Calculated properties

PW6B95-D3(BJ)//ωB97X-D3(BJ) gives the gas-phase abstraction Cu(P(CH3)3)Cp + H → Cu(P(CH2)(CH3)2)Cp + H2 (remark: the same calculation in ωB97M-V missed its lab check on transition metals' reaction enthalpies) a heat of reaction ΔH at 298 K of -17.5 kJ/mol.
PBE0-D3(BJ)//ωB97X-D3(BJ) gives the insertion Si(CH$_3$)$_4$(g) + GeH$_2$(g) → CH$_3$GeH$_2$Si(CH$_3$)$_2$CH$_3$(g) a heat of reaction ΔH at 298 K of -167.3 kJ/mol.
PW6B95-D3(BJ)//ωB97X-D3(BJ) predicts that the gas-phase exchange SiH$_2$Br$_2$ + SiH$_4$ = 2 SiH$_3$Br (remark: not checked against measurements) has a heat of reaction ΔH at 298 K of 4.1 kJ/mol.
CCSD(T)//ωB97X-D3(BJ) gives the gas-phase oxidative addition Ir(MeCp) + GeH4 → IrH(GeH3)(MeCp) (remark: the same calculation in ωB97M-V missed its lab check on transition metals' reaction enthalpies; strong spin-orbit coupling is left out) a heat of reaction ΔH at 298 K of -323.7 kJ/mol.
PW6B95-D3(BJ)//ωB97X-D3(BJ) predicts that the gas-phase formation of Ta(CH$_3$O)(NH$_2$)$_4$ and CH$_3$OH from Ta(CH$_3$O)$_2$(NH$_2$)$_3$ and NH$_3$ by protonolysis (remark: the same calculation in ωB97M-V missed its lab check on transition metals' reaction enthalpies) has a heat of reaction ΔH at 298 K of 85.6 kJ/mol.
PBE0-D3(BJ)//ωB97X-D3(BJ) predicts that the gas-phase protolysis Sn(OH)Cl + H2O → Sn(OH)2 + HCl has a heat of reaction ΔH at 298 K of 69.8 kJ/mol.
PBE0-D3(BJ)//ωB97X-D3(BJ) gives the bimolecular gas-phase exchange MoI$_4$ + SiH(CH$_3$)$_3$ → MoHI$_3$ + SiI(CH$_3$)$_3$ (remark: not checked against measurements) a heat of reaction ΔH at 298 K of 30.5 kJ/mol.
ωB97M-V//ωB97X-D3(BJ) predicts that the bimolecular gas-phase exchange SnHCl + SiH$_4$ → SnH$_2$ + SiH$_3$Cl (remark: not checked against measurements) has a heat of reaction ΔH at 298 K of 46.7 kJ/mol, a Δ$_r$G(100 °C, 1 bar) of 45.9 kJ/mol, a Δ$_r$G(200 °C, 1 bar) of 45.7 kJ/mol, a Δ$_r$G(300 °C, 1 bar) of 45.4 kJ/mol and a Δ$_r$G(400 °C, 1 bar) of 45.1 kJ/mol.
PBE0-D3(BJ)//ωB97X-D3(BJ) predicts that the gas-phase formation of Ta(NH$_2$)$_4$I and HI from Ta(NH$_2$)$_3$I$_2$ and NH$_3$ by protonolysis (remark: the same calculation in ωB97M-V missed its lab check on transition metals' reaction enthalpies) has a heat of reaction ΔH at 298 K of 55.1 kJ/mol.
PBE0-D3(BJ)//ωB97X-D3(BJ) gives the gas-phase ligand exchange Rh(hfac)(CO)2 + SiH(CH3)3 → RhH(CO)2 + Si(CH3)3(OC(CF3)(CHC(CF3)(O))) (hfac: hexafluoroacetylacetonate) (remark: not checked against measurements) a heat of reaction ΔH at 298 K of 88.5 kJ/mol.
PBE0-D3(BJ)//ωB97X-D3(BJ) predicts that the gas-phase abstraction Cu(hfac)(vtms) + CH3 → Cu(Si(CH2)(CH3)2(CHCH2))(hfac) + CH4 (hfac: hexafluoroacetylacetonate, vtms: vinyltrimethylsilane, SiC5H12) (remark: the same calculation in ωB97M-V missed its lab check on transition metals' reaction enthalpies) has a heat of reaction ΔH at 298 K of -13.6 kJ/mol.
CCSD(T)//ωB97X-D3(BJ) gives the gas-phase silylation ReCl5 + SiHCl3 → Re(SiCl3)Cl4 + HCl (remark: not checked against measurements; strong spin-orbit coupling is left out; an atom bridges the metal and another atom in the product) a heat of reaction ΔH at 298 K of 45.6 kJ/mol.
PBE0-D3(BJ)//ωB97X-D3(BJ) gives the gas-phase oxidative addition NiCl2 + SiHCl3 → NiH(SiCl3)Cl2 (remark: the same calculation in ωB97M-V missed its lab check on transition metals' reaction enthalpies; a species has a lower, rearranged form; a species has a lower isomer; a species is a high-lying quintet, not what would really form) a heat of reaction ΔH at 298 K of 307.0 kJ/mol.
PW6B95-D3(BJ)//ωB97X-D3(BJ) gives the bimolecular gas-phase exchange WHCl$_5$ + AlH$_3$ → WH$_2$Cl$_4$ + AlH$_2$Cl (remark: not checked against measurements) a heat of reaction ΔH at 298 K of -125.3 kJ/mol.
CCSD(T)//ωB97X-D3(BJ) gives the bimolecular gas-phase exchange WH$_3$Cl$_2$ + SiH$_4$ → WH$_4$Cl + SiH$_3$Cl (remark: not checked against measurements; strong spin-orbit coupling is left out) a heat of reaction ΔH at 298 K of 69.3 kJ/mol.
PBE0-D3(BJ)//ωB97X-D3(BJ) gives the bimolecular gas-phase exchange Mo(CH$_3$)F$_5$ + Al(CH$_3$)$_3$ → Mo(CH$_3$)$_2$F$_4$ + Al(CH$_3$)$_2$F (remark: not checked against measurements) a heat of reaction ΔH at 298 K of -103.9 kJ/mol.